DFT results

optB88-vdW on rev-vdW-DF2 geometries gives an ordered monolayer of the carboxylic acid C7H5F9O2 (R-COOH → RCOO* + ½ H2, R = 1H,1H,2H,2H-perfluorohexyl) on unmodified gold (111) (packing density 3.43 molecules/nm², 1 per supercell) (remark: this kind of calculation missed its lab check; such changes were mostly too negative; noisy by about 0.05 eV; without the herringbone reconstruction) a work function shift relative to the uncoated surface of 1.07 eV.